Simulation summary

r2SCAN+U gives MnScVO5 (C2/c) a density of 3.61 g/cm3 and an energy relative to competing phases of 43 meV per atom. HSE06 with spin-orbit coupling predicts that HgBH3Te (P31) has a minimum direct gap minus fundamental gap from HSE06 with spin-orbit coupling of 0.26 eV and an E_g(HSE06) − E_g(HSE06+SOC) of 0.09 eV. r2SCAN meta-GGA predicts that BaSrPrSbO6 (F-43m) (remark: 4f levels left out) has a calculated band gap E_g of 4.5 eV. r2SCAN+rVV10 predicts that ScAlSe3 (No. 11) (no spin) has a calculated band gap E_g of 1.6 eV. r2SCAN+rVV10 gives the Th2N2Te (0 0 1) surface (No. 139) a surface energy per unit area of 0.9 J m⁻². r2SCAN meta-GGA gives Ca2Mn2C3 (No. 12) a magnetic moment per atom of 0.0 Bohr magnetons per atom. r2SCAN meta-GGA gives W2NiCu (No. 147) a density of 15.03 g/cm3, an energy relative to competing phases of 75 meV per atom, an E_coh of 6.07 eV per atom and a Fermi-level density of states of 0.51 per eV per atom. r2SCAN+rVV10 gives In2Ge2Te5 (No. 1) a calculated direct band gap of 1.11 eV.